Crystal	Symmetry	System	Method	Remark	Result	measured
BiSn₄Te₅	No. 166	-	HSE06 hybrid DFT	-	N(E) within ~0.4 eV of EF 0.409 states/eV per atom	-
ScAsS	No. 129	-	PBE0	-	calculated occupied-unoccupied gap 0.048 eV	-
AlCoIrTi	No. 216	Mn on the Ir site, substituted fraction x = 1/8	SevenNet-l3i5 (machine-learned potential)	-	ΔE_sub 0.6 eV	-
HgTeSe2	-	S substituting for Se in a sheet, 1 in 24	HSE06 hybrid DFT	-	ΔE_sub 0.2 eV	-
Ga5Al3P3As5	P3m1	In substituting for Ga (site 1 of 5), 1 in 15	r2SCAN meta-GGA	-	unit cell dimension a 3.956 Å; c 26.06 Å; average nearest-neighbor distance at the 4-coordinate dopant site 2.565 Å; relative change in volume per atom 0.956 %	-
MoTi₄HfN₆ (110) surface	No. 12	t_film = 8.6 Å	DFT (PBEsol)	-	E_vac − EF 3.2 eV	-
YAuSi	P-6m2	neutral Au vacancy, 36-atom cell	DFT (PBEsol)	doubtful: it relaxed to a cell whose proportions differ from the given one's by over 8%	N(E) within ~0.4 eV of EF 0.531 states/eV per atom	-
alpha-OsP₄ (010) surface	-	t_film = 14.0 Å	r²SCAN+SOC	-	calculated minimum direct band gap 0.672 eV	bulk OsP4 (h, triclinic, P-1): band gap = 0.6 eV (powder, 450 to 500 K, thermal gap, twice the resistivity activation energy, resistivity vs temperature)
HfTiN	P3m1	neutral Hf vacancy, 27-atom cell, from the pure elements	PET-MAD-S 1.6 (machine-learned potential)	-	E_form 3.3 eV	-
CoIrGe₄	No. 123	In on the Ir site, substituted fraction x = 1/4	r2SCAN meta-GGA	-	unit cell dimension a 4.077 Å; c 5.993 Å; average nearest-neighbor distance at the 8-coordinate dopant site 2.760 Å; relative change in volume per atom 4.183 %	-
Pt₂TiHfSe₈	-	atomically thin sheet	DFT (PBEsol)	-	calculated widest gap in the density of states around EF 0.788 eV; calculated occupied-unoccupied gap 0.788 eV	-
Au₂Ti	No. 139	Cd on the Au site, substituted fraction x = 1/18	r2SCAN meta-GGA	-	ΔE_sub 0.9 eV	-
VTaN	No. 156	neutral N interstitial, 27-atom supercell, referenced to the pure elements	HSE06 hybrid DFT	doubtful: it includes the strain energy of another functional's geometry	E_form -0.7 eV	-
IrKS₂	No. 166	-	GW (G0W0 from r²SCAN)	-	calculated widest gap in the density of states around EF 2.102 eV; calculated occupied-unoccupied gap 2.102 eV	-
Ag₃MgCa₂	No. 164	Na on the Ca site (site 2 of 3), substituted fraction x = 1/12	r2SCAN meta-GGA	-	unit cell dimension a 5.040 Å; c 12.32 Å; average nearest-neighbor distance at the 8-coordinate dopant site 2.913 Å; relative change in volume per atom -0.973 %	-
ordered Sr₀.₅Ca₀.₅Te₂ (100) surface	No. 125	t_film = 6.8 Å	HSE06 hybrid DFT	-	ionization potential (IP) 5.8 eV	-